DFT results

When an O atom (bonded to 1 In, 1 Ga and 2 Zn; 2.97 Å from the defect) at an O vacancy (charge 0; the missing O was bonded to 1 Ga and 3 Zn; nearest metals Zn at 1.4 Å, Ga at 1.6 Å, Zn at 2.0 Å, Zn at 2.0 Å and Ga at 3.1 Å) in amorphous oxide with a metal composition of In:Ga:Zn = 1:3:2 is calculated with r2SCAN (remark: such values missed their lab check; a learned potential made the glass), the nuclear quadrupole coupling constant C_Q of ¹⁷O is -2.86 MHz and the electric-field-gradient (EFG) asymmetry η is 0.18.